{"formula": "methylated amorphous SiO2 with 2.8 Si-CH3/nm² and 1.4 OH/nm² (model of SiOCH)", "case": "benzenethiol adsorbed, 1.45 nm² cell, gas at 10 Pa", "xc": "transition-state theory on rev-vdW-DF2//r²SCAN+rVV10", "remark": "not checked against measurements; one patch of a glass that a learned potential made; the slab may have a lower form", "log10 of the fractional coverage of physisorbed or chemisorbed intact molecules in equilibrium with the gas at 250 °C, not counting reactions": -6.3}